CuMg2GaSe4 (space group I-42m), Cu vacancy defect (VCu), in the growth that favours it most by r2SCAN with HSE06 band edges => midgap formation energy 0.04 eV
Nb3Al2C (space group P4132), (111) surface, ending in Nb3C3 over 3 Nb and, on the other side, ending in 3 Nb over 3 Al by DFT (r2SCAN) => mean surface energy γ 2.49 J m-2, isotropic part of the mean tensile surface stress 1.1 N/m